Calculated properties

[hybrid DFT (HSE06)] m-HfO2, indium–tin complex (InHf–SnHf), charge 0, spin 1/2, about C1 symmetry, nucleus: In with 7 O at 2.10 to 2.38 Å, part of the defect, 2.22 Å from the atom with the most spin (remark: a lower, rearranged state exists; the isotropic part lacks core polarization): principal ¹¹⁵In hyperfine coupling constant of smallest magnitude = -61.0 MHz, intermediate-magnitude principal value of the ¹¹⁵In hyperfine tensor = -61.8 MHz, ¹¹⁵In hyperfine A-tensor eigenvalue with the largest absolute value = -66.4 MHz
[PBE0-D3(BJ)//ωB97X-D3(BJ)] the reactant complex of the gas-phase oxidative addition NbCp(CO)3 + CH3OH → NbH(CH3O)Cp(CO)3, singlet (remark: not checked against measurements): enthalpy change from the free reactants at 298 K = -93.7 kJ/mol
[hybrid DFT (HSE06)] beta-Si3N4, osmium incorporated on the silicon sublattice (OsSi), charge +1, spin 1/2, about Cs symmetry, nucleus: Si with 4 N at 1.73 to 1.75 Å, 3.26 Å from the atom with the most spin, mean of 2 alike (remark: the isotropic part lacks core polarization): ²⁹Si isotropic hf coupling (Axx + Ayy + Azz)/3 = -22.4 MHz, anisotropic HF interaction constant b for ²⁹Si (defined by A∥ = a + 2b) = -2.10 MHz
[r²SCAN+rVV10] polar o-HfO2 with 3.12% of the cations replaced by Be and 1.56% of the O sites left vacant as compensation, (111) growth plane, -2% biaxial strain, disorder represented by a single quasi-random Hf31BeO63 supercell: volume per cation = 32.29 Å3, mean anion polar displacement (fluorite reference) = 0.285 Å, σ∥ (mean in-plane stress, tensile positive) = -8.8 GPa